Calculated properties

- amorphous SiO2 with 4.1 OH per nm², reaction Mo(cht)(CO)3 → Mo(cht)(CO)2* + CO (Mo(cht)(CO)3 = tricarbonyl(cycloheptatriene)molybdenum) at a full inhibitor layer of trimethoxy(propyl)silane (bound by Si(nPr)(OMe)3 + H* → SiC5H13O2* + CH4O; 2.8 per nm²), 1.45 nm² cell, gas at 10 Pa: transition-state theory on ωB97M-V//r²SCAN+rVV10 (remark: not checked against measurements; a structure isn't fully relaxed; from a constrained structure, not a true saddle; one patch of a glass that a learned potential made; the slab has a lower form; with estimated vibrations) log10 of the rate constant of the reaction from the adsorbed state in s⁻¹ (250 °C) -28.7
- a-Si3N4 with 4.3 NH2/nm² and 4.3 NH/nm², reaction RuO4 → RuO4* (in which the surface's Si-N bond parts) at a full inhibitor layer of hexafluoroacetylacetone (enol) (bound by Hhfac + NH2* → C5HO2F6* + NH3; 1.7 per nm²), less one molecule per cell,, 1.16 nm² cell, gas at 10 Pa: transition-state theory on optB88-vdW//r²SCAN+rVV10 (remark: not checked against measurements; a structure isn't fully relaxed; from a constrained structure, not a true saddle; its edge-sharing tetrahedra may be unusually reactive; one patch of a glass that a learned potential made; the slab has a lower form; with estimated vibrations) log10 of the rate constant of the reaction from the adsorbed state in s⁻¹ (250 °C) -21.0
- amorphous HfO2 film surface with an areal OH density of 6.7/nm², reaction O-[C5H13O2Si]* + MoO2Cl2 → O-MoOCl2(O[C5H13O2Si])* at a full inhibitor layer of trimethoxy(propyl)silane (bound by Si(nPr)(OMe)3 + H* → SiC5H13O2* + CH4O; 2.5 per nm²), 1.19 nm² cell, gas at 10 Pa: transition-state theory on rev-vdW-DF2//r²SCAN+rVV10 (remark: not checked against measurements; an unconfirmed saddle; one patch of a glass that a learned potential made; with estimated vibrations) log10 of the rate constant of the reaction from the adsorbed state in s⁻¹ (400 °C) 3.1
- amorphous Al2O3 with 7.2 OH per nm², reaction tBuCOOH → O2CtBu* + H* (by O-H scission; tBuCOOH = pivalic acid), 1.11 nm² cell, gas at 10 Pa: transition-state theory on HSE06-D3(BJ)//r²SCAN+rVV10 (remark: r2SCAN+rVV10 missed its lab check on sticking probabilities; includes a surface proton's move; one patch of a glass that a learned potential made; the slab has a lower form; with estimated vibrations) log10 of the rate constant of the reaction from the adsorbed state in s⁻¹ (250 °C) 9.1